Computed values

HSE run on wurtzite beryllia (space group #186), Be-site Sc (remark: this method missed its lab check) finished: maximum stable charge state, q_max = 1 e